DFT results

PET-OMat-S (machine-learned potential) predicts that BeZnSi2P4 in No. 82 has a modulus of rigidity (Hill average) of 61.57 GPa, a Hill-averaged Young's modulus of 149.5 GPa, an elastic stiffness coefficient c11 of 144.7 GPa, an elastic stiffness coefficient c12 of 57.64 GPa, an elastic stiffness coefficient c13 of 58.20 GPa and an elastic stiffness coefficient c33 of 147.1 GPa. RS-DDH predicts that RbKCaH4 in No. 107 (shear strain of +5.4% between the [001] and [100] directions) has a computed min. direct gap of 5.972 eV. HSE06 predicts that B3P2Sb in No. 156 (biaxially strained by +1% in the (0001) plane) has a computed min. direct gap of 2.244 eV, an E_strain of 3.005 meV atom⁻¹ and an avg. in-plane stress (+ = tension) of 3.583 GPa. GGA-PBEsol predicts that Al2In2NAsSb2 in No. 42 has a formation energy per atom of -0.13 eV/atom.